DFT results

Formula; Space group; System; Method; Result
La2Ag2O2TeSe; P4mm; vacancy on the lanthanum sublattice (V(La)), site at 0 0 0.36, multiplicity 1, Wyckoff letter a; HSE06; "transition level above valence band (0/-1) 0.03 eV; transition level below conduction band (0/-1) 2.02 eV; transition level above valence band (-1/-2) 0.10 eV; transition level below conduction band (-1/-2) 1.95 eV; transition level above valence band (-2/-3) 0.22 eV; transition level below conduction band (-2/-3) 1.83 eV"
MnIBr; P21/c; -; HSE06; calculated layer band gap 3.62 eV